DFT results

At the HISS level, oxygen vacancy near the GeO$_2$/Ge(001) interface (within a-GeO$_2$, 0.9 Å beyond interface 2, first shell of 2 Ge) (remark: one site in one model; the same calculation in HSE06 missed its lab check) shows an effective correlation energy U for defect charge q = +1 of -1.82 eV, an effective correlation energy U for defect charge q = 0 of 4.20 eV and an effective correlation energy U for defect charge q = -1 of -1.46 eV.
According to HSE06, interstitial O near the interface of Al2O3 on cation-terminated In0.5Ga0.5As(001) (0.7 Å into the In0.5Ga0.5As from interface 2, the lower cation-terminated (001) face of In0.5Ga0.5As against Al2O3, bonded to 1 As + 1 In at charge +2, bonded to 1 Al + 1 Ga + 1 In at charge -2) (remark: one site in one model; includes a wider rearrangement of the stack; the defect moves or rebonds away from this site; not converged with the cell's size; a charge may be bound only by the small cell; its depth differs with its charge; this method missed its lab check) has an effective correlation energy U for defect charge q = -1 of -0.88 eV.
According to TASK, interstitial H near the orthorhombic HfO$_2$(100)/amorphous SiO$_2$ interface (depth 4.0 Å in o-HfO$_2$ (from interface 2), 1 O neighbours at q = +1, 3 Hf neighbours at q = -2) (remark: one site in one model; the H stays a proton, with its electrons on the stack's own atoms; the same calculation in HSE06 missed its lab check) has an effective correlation energy U for defect charge q = 0 of -3.28 eV.
At the HSE06 level, interstitial oxygen near the interface between amorphous HfO$_2$ and the underlying amorphous InGa$_3$Zn$_2$O$_8$ (located 1.1 Å inside the amorphous InGa$_3$Zn$_2$O$_8$ layer from interface 1, coordinated by 1 Hf + 1 O at charge +2 and by 1 Ga + 1 Hf + 1 In at charge -2) (remark: one site in one model; includes a wider rearrangement of the stack; not converged with the cell's size; this method missed its lab check) shows an effective correlation energy U for defect charge q = 0 of 0.90 eV and an effective correlation energy U for defect charge q = -1 of -1.15 eV.
According to HISS, a near-interface O vacancy in a-SiO$_2$/β-Ga$_2$O$_3$($\bar{2}$01) (within a-SiO$_2$, 5.7 Å beyond interface 1, first shell of 2 Si) (remark: one site in one model; not converged with the cell's size; the same calculation in HSE06 missed its lab check) has an effective correlation energy U for defect charge q = +1 of -1.96 eV.
According to r2SCAN, a Si vacancy near the interface of HfO2/SiO2 on Si(001) (4.4 Å into the Si from interface 1, the upper (001) face of Si against SiO2, at a site bonded to 4 Si) (remark: one site in one model; a nearby site is lower; a lower state of another sort isn't counted; a broken-symmetry spin state; the same calculation in HSE06 missed its lab check) has an effective correlation energy U for defect charge q = 0 of 0.12 eV.
At the HISS level, interstitial H near the orthorhombic Hf$_{0.5}$Zr$_{0.5}$O$_2$(100)/amorphous SiO$_2$ interface (6.2 Å into orthorhombic Hf$_{0.5}$Zr$_{0.5}$O$_2$ from interface 2, bonded to 1 O in charge state +1 and to 1 Hf + 1 Zr in charge state -1) (remark: one site in one model; the H stays a proton, with its electrons on the stack's own atoms; its depth differs with its charge; the same calculation in HSE06 missed its lab check) shows an effective correlation energy U for defect charge q = 0 of -3.02 eV.
According to TASK, interstitial H near the Si$_2$N$_2$O/Si(001) interface (site in a-Si$_2$N$_2$O at 4.5 Å from interface no. 2, coordinated by 1 N in the +1 state and by 1 N in the -1 state) (remark: one site in one model; its rebonding leaves an atom further out short of a bond; the H stays a proton, with its electrons on the stack's own atoms; its depth differs with its charge; the same calculation in HSE06 missed its lab check) has an effective correlation energy U for defect charge q = 0 of -4.90 eV.